First-principles data

When CO_ads → C_ads + O_ads on Mo(110) (O precoverage 10.7 nm⁻²) (cell cross-section 1.12 nm^2) is calculated with harmonic transition-state theory on optB88-vdW//rev-vdW-DF2 (remark: the same calculation in rev-vdW-DF2 missed its lab check on clean surfaces' barriers; the layer has a lower arrangement that the search missed; the layer rearranges into a higher form than its reference, and a lower one may exist; any barrier to entering the layer is left out), the log10 of the reactive uptake coefficient at 300 °C, excluding site blocking by the layer is -0.9.

We ran harmonic transition-state theory on RPBE//rev-vdW-DF2 on CH₃OH* decomposition to CH₂OH* + H* over Ru(0001) in the presence of coadsorbed ethylcyclopentadienyl (EtCp) at 1.9 nm⁻² (cell cross-section 1.59 nm^2) (remark: any barrier to entering the layer is left out) and found that its log10 of the reactive uptake coefficient at 300 °C, excluding site blocking by the layer is -14.4.